Compound, Symmetry, Case, Theory, Number of vacant C sites left, Number of vacant Si sites left, "Number of atoms left out of place (interstitial, shifted or on another element's site)", Number of atoms that took a like atom's site, Final distance of the struck atom from its site [Å]
silicon carbide, P63mc, "carbon recoil atom, 4H, [-0.03 -0.97 1 0.8] PKA from one of the symmetry-inequivalent sites, CN = 4 (Si), 192-atom box, 0 K, E_PKA = 22.6 eV, 57° off a NN direction, impact parameter b = 1.6 Å for Si at 4.1 Å downrange, single run", r²SCAN molecular dynamics, 1, 0.00, 2, 0.00, 3.7